{"compound": "RuTa2W2", "space_group": "P-1, No. 2", "method": "HSE06", "calculated band gap [eV]": 0.00}
{"compound": "CsBaBr3", "space_group": "R-3c", "method": "HSE06", "calculated band gap [eV]": 5.51}
{"compound": "PtTiY", "space_group": "P4/nmm, No. 129", "method": "AM05", "calculated band gap [eV]": 0.00}
{"compound": "BrCl3Cs2I2Sn", "space_group": "Fmm2, No. 42", "method": "HSE06", "calculated band gap [eV]": 2.12}
{"compound": "Ir2RuW", "space_group": "I-4m2, No. 119", "method": "HSE06", "calculated band gap [eV]": 0.00}
{"compound": "K3RbGe2As4", "space_group": "Cm", "system": "+2% uniaxial strain along [100]", "method": "HSE06", "calculated band gap [eV]": 1.59}
{"compound": "BeCdGeO4", "space_group": "I-4, No. 82", "method": "PBEsol", "calculated band gap [eV]": 2.50}
{"compound": "Fe2NiSi", "space_group": "Imm2, No. 44", "method": "HSE12", "calculated band gap [eV]": 0.00}
{"compound": "Al8CaCdO14", "space_group": "C2, No. 5", "system": "uniaxial [010] strain of +1.5%, laterally clamped", "method": "HSE06", "calculated band gap [eV]": 5.04}
{"compound": "ordered CaAuP0.5Sb0.5", "space_group": "P3m1, No. 156", "system": "under 3 GPa", "method": "HSE06", "calculated band gap [eV]": 0.00}
{"compound": "CdCu", "space_group": "P-6m2, No. 187", "system": "in the AuCu lattice", "method": "HSE06", "calculated band gap [eV]": 0.00}
{"compound": "CaPdF6", "space_group": "Fm-3m", "method": "HSE06", "calculated band gap [eV]": 4.42}
{"compound": "M-type LuTaO4", "space_group": "C2/c", "system": "-2.4% biaxial strain in the (001) plane", "method": "optB88-vdW", "calculated band gap [eV]": 3.97}
{"compound": "2H-cuprous aluminate", "space_group": "P63/mmc, No. 194", "method": "HSE06", "calculated band gap [eV]": 3.51}
{"compound": "ordered In0.75Al0.25As", "space_group": "I-42m, No. 121", "method": "HSE06", "calculated band gap [eV]": 0.95}
{"compound": "Li2O6OsSr", "space_group": "Fm-3m, No. 225", "method": "HSE06", "calculated band gap [eV]": 1.92}
{"compound": "Au2BaCu3", "space_group": "P6/mmm, No. 191", "method": "HSE06", "calculated band gap [eV]": 0.00}
{"compound": "ordered Mg0.25Zn0.75S0.75Se0.25", "space_group": "P3m1, No. 156", "system": "in the CdZn3S3Se lattice", "method": "DD-RSH-CAM", "calculated band gap [eV]": 3.39}
{"compound": "TbSH", "space_group": "P4/nmm", "method": "PBEsol", "calculated band gap [eV]": 0.00}
{"compound": "NbV3Pd8", "space_group": "C2/m", "system": "on the lattice of Ta3NbPd8", "method": "PBEsol", "remark": "doubtful", "calculated band gap [eV]": 0.00}
{"compound": "ZrPd2Zn", "space_group": "I4/mmm", "method": "r2SCAN", "calculated band gap [eV]": 0.00}
{"compound": "GeSi4", "space_group": "C2/m", "measured": "Si0.8Ge0.2 (alloy, amorphous): optical gap 1.62 eV (film, hydrogenated (a-Si1-xGex:H), glow discharge)", "method": "LDA", "calculated band gap [eV]": 0.49}
{"compound": "AuK3Se2", "space_group": "R-3c, No. 167", "method": "ωB97X", "calculated band gap [eV]": 7.23}
{"compound": "CuInSc2", "space_group": "P4/mmm, No. 123", "method": "BLYP", "calculated band gap [eV]": 0.00}